DFT results

KRuAs in P4/nmm; r²SCAN+rVV10; energy of formation -0.45 eV/atom
Pd2MnIn in Fm-3m; r2SCAN; energy of formation -0.56 eV/atom